First-principles data

## a single Cu adatom on Cu(100) with Mg in a quarter of its top layer
transition-state theory on r2SCAN+rVV10 results
remark: not checked against measurements; the adatom is metastable, as it's lower once it enters or rearranges the surface; the added element's arrangement is assumed
single-path hopping rate in the most favorable direction at 25 °C: 560 s⁻¹
single-path hopping rate in the most favorable direction at 100 °C: 62000 s⁻¹
single-path hopping rate in the most favorable direction at 250 °C: 1.3e+07 s⁻¹
single-path hopping rate in the most favorable direction at 400 °C: 2.5e+08 s⁻¹

## single Ru adatom on Ru(0001), with a full layer of H in fcc hollows
transition-state theory on rev-vdW-DF2 with r2SCAN+rVV10's prefactor results
remark: the same calculation in r2SCAN+rVV10 missed its lab check on barriers; the adatom is metastable, as it's lower once it enters or rearranges the surface; it has partly or wholly broken a bond of the surface; functionals disagree on its spin
single-path hopping rate in the most favorable direction at 25 °C: 31000 s⁻¹
single-path hopping rate in the most favorable direction at 100 °C: 1.1e+06 s⁻¹
single-path hopping rate in the most favorable direction at 250 °C: 6.9e+07 s⁻¹
single-path hopping rate in the most favorable direction at 400 °C: 6.7e+08 s⁻¹

## single Ru adatom on the Rh(100) surface
transition-state theory on r2SCAN+rVV10 results
remark: this method missed its lab check on barriers; the program warned about an electronic state; functionals disagree on its spin
single-path hopping rate in the most favorable direction at 25 °C: 2.3e-05 s⁻¹
single-path hopping rate in the most favorable direction at 100 °C: 0.062 s⁻¹
single-path hopping rate in the most favorable direction at 250 °C: 500 s⁻¹
single-path hopping rate in the most favorable direction at 400 °C: 74000 s⁻¹

## a single Cu adatom on Co(0001) with Mn in a quarter of its top layer
transition-state theory on r2SCAN+rVV10 with RPBE's prefactor results
remark: not checked against measurements; the added element's arrangement is assumed
single-path hopping rate in the most favorable direction at 25 °C: 3500 s⁻¹
single-path hopping rate in the most favorable direction at 100 °C: 200000 s⁻¹
single-path hopping rate in the most favorable direction at 250 °C: 2e+07 s⁻¹
single-path hopping rate in the most favorable direction at 400 °C: 2.5e+08 s⁻¹

## single Ir adatom on the W(100) surface
transition-state theory on PBEsol with r2SCAN+rVV10's prefactor results
remark: the same calculation in r2SCAN+rVV10 missed its lab check on barriers
single-path hopping rate in the most favorable direction at 25 °C: 1.1e-14 s⁻¹
single-path hopping rate in the most favorable direction at 100 °C: 2.1e-09 s⁻¹
single-path hopping rate in the most favorable direction at 250 °C: 0.0022 s⁻¹
single-path hopping rate in the most favorable direction at 400 °C: 4.6 s⁻¹

## a single Au adatom on bare β-Mo2N(001)
transition-state theory on r2SCAN+rVV10 with rev-vdW-DF2's prefactor results
remark: this method missed its lab check on barriers; the slab's magnetism may be an artefact
single-path hopping rate in the most favorable direction at 25 °C: 0.0018 s⁻¹
single-path hopping rate in the most favorable direction at 100 °C: 2.0 s⁻¹
single-path hopping rate in the most favorable direction at 250 °C: 6300 s⁻¹
single-path hopping rate in the most favorable direction at 400 °C: 540000 s⁻¹

## a single Mo adatom on Ag(110)
transition-state theory on RPBE with r2SCAN+rVV10's prefactor results
remark: the same calculation in r2SCAN+rVV10 missed its lab check on barriers; the adatom is metastable, as it's lower once it enters or rearranges the surface; the prefactor is assumed, and may be tenfold off; only a scale, as the barrier is under 3 kT
single-path hopping rate in the most favorable direction at 400 °C: 3.1e+11 s⁻¹

## a single Pt adatom on Pt(111)
transition-state theory on r2SCAN+rVV10 results
remark: this method missed its lab check on barriers; the program warned about an electronic state
single-path hopping rate in the most favorable direction at 25 °C: 1e+06 s⁻¹
single-path hopping rate in the most favorable direction at 100 °C: 1.9e+07 s⁻¹
single-path hopping rate in the most favorable direction at 250 °C: 5.4e+08 s⁻¹
single-path hopping rate in the most favorable direction at 400 °C: 3.5e+09 s⁻¹